Calculated properties

When P at the coincidence interface of Ir(111) with N-terminated WC-type TaN(0001) (most stable site, one solute atom per 1.02 nm², matched at 16:13 surface cells, rotated by 13.9°, TaN strained by 2.7% and 2.7%) is calculated with r²SCAN (remark: an idealized interface, with no sites tried inside the TaN), the smallest P-N spacing around the P solute is 1.68 angstrom, the smallest P-Ir spacing around the P solute is 2.23 angstrom, the Bader charge of the P solute is 1.12 e and the volume of the Voronoi polyhedron around the P solute is 14.4 Å³.